Ta2TiCo9 (P-3m1, no. 164), biaxially strained by +3% in the (0001) plane by EAM (force field) -> total energy per atom referenced to zero strain 23.18 meV atom⁻¹, avg. in-plane stress (+ = tension) 9.345 GPa
Ruddlesden-Popper Ba2SnO4, +1% uniaxial strain parallel to [110] by MACE-MPA-0 (machine-learned potential) -> total energy per atom referenced to zero strain 0.695 meV atom⁻¹, σ (uniaxial, tension positive) 1.292 GPa
Au2AgIn2Sn (P-4m2, no. 115), biaxially strained by -1.5% in the (001) plane by r²SCAN+SOC (remark: doubtful) -> total energy per atom referenced to zero strain 1.218 meV atom⁻¹
TaTe4 (P4/mcc, no. 124), +3.38% [110]/[001] shear strain by LDA -> total energy per atom referenced to zero strain 0.979 meV atom⁻¹, σ_shear 0.353 GPa
V5Pd (Cmmm, no. 65), -0.75% uniaxial strain parallel to [001] by SevenNet-l3i5 (machine-learned potential) -> total energy per atom referenced to zero strain 0.271 meV atom⁻¹, σ (uniaxial, tension positive) -0.859 GPa
beta-V2O5 (P21/m), -1.2% biaxial strain in the (001) plane by PET-OMAD-S+D3(BJ) (machine-learned potential) -> total energy per atom referenced to zero strain 2.645 meV atom⁻¹, avg. in-plane stress (+ = tension) -3.263 GPa
MgZnO2 (R-3m, no. 166), +3.6% [0001]/[11-20] shear strain by PBEsol -> total energy per atom referenced to zero strain 2.682 meV atom⁻¹, σ_shear 2.495 GPa
spinel ZnGa2O4 (Fd-3m), -1.5% uniaxial strain along [110] by GFN1-xTB (tight binding) -> total energy per atom referenced to zero strain 0.852 meV atom⁻¹, σ (uniaxial, tension positive) -1.567 GPa
TeS2 (C2, no. 5), +2.25% [001]/[010] shear strain by PET-MAD-S 1.6+D3(BJ) (machine-learned potential) (remark: doubtful: it relaxed to a cell whose proportions differ from the given one's by over 8%) -> total energy per atom referenced to zero strain 1.560 meV atom⁻¹, σ_shear 0.757 GPa
Ga3BP4 (R3m, no. 160), +2% [0001] uniaxial strain, lateral dimensions fixed by PBEsol -> total energy per atom referenced to zero strain 4.789 meV atom⁻¹, σ (uniaxial, tension positive) 4.218 GPa
Si3Ge2Sn (I-4m2, no. 119), -3.6% uniaxial strain parallel to [001] by vdW-DF3-opt2 -> total energy per atom referenced to zero strain 8.295 meV atom⁻¹, σ (uniaxial, tension positive) -2.993 GPa
perovskite LaScO3, biaxially strained by +1.6% in the (001) plane by LDA -> total energy per atom referenced to zero strain 5.138 meV atom⁻¹, avg. in-plane stress (+ = tension) 4.194 GPa
MgCu2SiS4 (Pmn21, no. 31), biaxially strained by -1.2% in the (010) plane by SevenNet-l3i5 (machine-learned potential) -> total energy per atom referenced to zero strain 1.927 meV atom⁻¹, avg. in-plane stress (+ = tension) -1.352 GPa
MgAl2TiO6 (R3, no. 146), -3.6% uniaxial strain parallel to [0001] by r2SCAN -> total energy per atom referenced to zero strain 12.32 meV atom⁻¹, σ (uniaxial, tension positive) -11.72 GPa
In4Al2AsSb5 (P3m1), -2% biaxial strain in the (0001) plane by PET-OMat-S (machine-learned potential) -> total energy per atom referenced to zero strain 7.567 meV atom⁻¹, avg. in-plane stress (+ = tension) -1.868 GPa
bcc Ta, +4.5% [110]/[001] shear strain by EAM (force field) -> total energy per atom referenced to zero strain 10.10 meV atom⁻¹, σ_shear 4.043 GPa